When unstrained La2O3 (P-3m1) is measured, the band gap is 5.5 eV. HSE06@PBE gives A-lanthanum sesquioxide (uniaxial strain ∥ [0001]: +2%) (remark: doubtful) a computed band gap of 5.8 eV. PET-OMat-S (machine-learned potential) gives orthorhombic NbWSi₄ (space group #38) (remark: without LO-TO splitting) a highest optical phonon frequency at Γ of 374 cm^-1.